DFT results

Compound  System  Theory  Remark  IR intensity gained per cell (single-line equivalent at equal height) [km/mol]
β-phase Si3N4 (0001) surface with areal densities of 6.0 NH2/nm² and 6.0 NH/nm²  gain peak (mostly the bend of CH bonded to two C and Hf) in the infrared difference spectrum (after less before, reacting groups only, field normal to the surface, 20 cm-1 line width) of the step N-H* + Hf(MeCp)2Me(OMe) → N-Hf(MeCp)2(OMe)* + CH4, 1.5 nm² per periodic cell  r2SCAN+rVV10  not checked against measurements; the product may have lower forms  7.8
α-cristobalite SiO2(101) surface with 4.9 single silanol groups per nm²  gain peak (mostly the symmetric C-H stretch of CH3 bonded to N) in the infrared difference spectrum (after less before, reacting groups only, field normal to the surface, 20 cm-1 line width) of the step O-H* + Mo(NtBu)2(NMe2)2 → O-Mo(NtBu)2(NMe2)* + HNMe2, 1.6 nm² per periodic cell  r2SCAN+rVV10  not checked against measurements; the product may have lower forms  31
HfO2(-111) (monoclinic, hydroxylated, terminal OH 2.3/nm², bridging OH 2.3/nm²)  gain peak (mostly the symmetric C-H stretch of CH3 bonded to C) in the infrared difference spectrum (after less before, reacting groups only, field normal to the surface, 20 cm-1 line width) of the step O-H* + ZnEt2 → O-ZnEt* + C2H6, 1.3 nm² per periodic cell  r2SCAN+rVV10  not checked against measurements; the product may have lower forms  4.9
unpassivated Si(100) reconstructed into asymmetric dimers with p(2×2) periodicity  gain peak (mostly the antisymmetric deformation of CH3 bonded to N; the 2nd highest in wavenumber of 3 such) in the infrared difference spectrum (after less before, reacting groups only, field normal to the surface, 20 cm-1 line width) of the step Hf(NEtMe)4 → Hf(NEtMe)3* + NEtMe*, 1.2 nm² per periodic cell  r2SCAN+rVV10  not checked against measurements; this method's intensities are noisy on Si and Ge, and weak ones by twofold or more; the product may have lower forms  9.4
clean Ru(0001)  gain peak (mostly the N-H stretch of NH bonded to N and two Ru) in the infrared difference spectrum (after less before, reacting groups only, field normal to the surface, 20 cm-1 line width) of the step N2H4 → NHNH2* + H* (N2H4 dissociates at a bond to H), 1.0 nm² per periodic cell  r2SCAN+rVV10  not checked against measurements; the product may have lower forms  4.1
hydroxylated α-Al2O3(0001), with 15.3 bridging OH per nm²  gain peak (mostly the O-H stretch of hydrogen-bonded OH bonded to two Al and Hf; the lower in wavenumber of 2 such) in the infrared difference spectrum (after less before, reacting groups only, field normal to the surface, 20 cm-1 line width) of the step O-H* + HfI4 → O-HfI3* + HI, 1.4 nm² cell  r2SCAN+rVV10  not checked against measurements; the product may have lower forms  4.9
AlN(10-10), with one NH2 on each top Al and one H on each top N  gain peak (mostly the symmetric N-H stretch of NH2 bonded to Al and Hf) in the infrared difference spectrum (after less before, reacting groups only, field normal to the surface, 20 cm-1 line width) of the step N-H* + HfCl4 → N-HfCl3* + HCl, 0.9 nm² cell  r2SCAN+rVV10  not checked against measurements; noisy force constants; the product may have lower forms  2.5
clean GaN(10-10)  gain peak (mostly the O-H stretch of OH bonded to Ga) in the infrared difference spectrum (after less before, reacting groups only, field normal to the surface, 20 cm-1 line width) of the step H2O(g) → OH* + H* (at two bonded surface atoms (bare Ga and bare N)), 1.3 nm² per periodic cell  r2SCAN+rVV10  not checked against measurements; the product may have lower forms  1.0
clean Si0.75Ge0.25(001)-2×1  gain peak (mostly the antisymmetric stretch of H bonded to two Si) in the infrared difference spectrum (after less before, reacting groups only, field normal to the surface, 20 cm-1 line width) of the step Si2H6(g) → Si2H5* + H* (at the two atoms of one dimer (bare Si and bare Si)), 2.4 nm² per periodic cell  r2SCAN+rVV10  not checked against measurements; this method's intensities are noisy on Si and Ge, and weak ones by twofold or more; the product may have lower forms  95
otherwise H-terminated Ge(001)-2×1  gain peak (mostly the symmetric Si-H stretch of SiH3 bonded to Ge) in the infrared difference spectrum (after less before, reacting groups only, field normal to the surface, 20 cm-1 line width) of the step Si2H6(g) → SiH3* + SiH3* (at the two atoms of one dimer (bare Ge and bare Ge)), 2.6 nm² per periodic cell  r2SCAN+rVV10  not checked against measurements; this method's intensities are noisy on Si and Ge, and weak ones by twofold or more; the product may have lower forms  42
otherwise H-covered 3C-SiC(001)-2×1  gain peak (mostly the Si-H stretch of SiH bonded to two C and Si) in the infrared difference spectrum (after less before, reacting groups only, field normal to the surface, 20 cm-1 line width) of the step C2H2(g) → C2H2* (at the two atoms of one dimer (bare Si and bare Si)), 1.5 nm² per periodic cell  r2SCAN+rVV10  not checked against measurements; the product may have lower forms  12
hydroxylated bixbyite-type In2O3(111) (3.4 bridging OH nm⁻²)  gain peak (mostly the antisymmetric deformation of CH3 bonded to Si) in the infrared difference spectrum (after less before, reacting groups only, field normal to the surface, 20 cm-1 line width) of the step O-H* + SiMe3(NMe2) → O-SiMe3* + HNMe2, 1.8 nm² per periodic cell  r2SCAN+rVV10  not checked against measurements; noisy force constants; the product may have lower forms  4.9